First-principles data

Formula  Space group  Functional  E_VBM − E_VBM(opposite spin) [eV]  Opposite-spin conduction band edge above the CBM [eV]
monoclinic Cs₂PuCl₄F₂  C2/m  r²SCAN+U  0.48  1.26
tetragonal Cs₂MnI₂Br₄  I4/mmm  r²SCAN+U+rVV10  0.02  2.63
Sr6BiFe(BO3)6  R-3  r²SCAN+U  0.04  2.45
trigonal Li₂MnF₆  P-3m1  r²SCAN+U  0.50  0.75